Crystal	Symmetry	Functional	Formation energy [eV/atom]
orthorhombic Zn2MoZr3	#65	N12	-0.2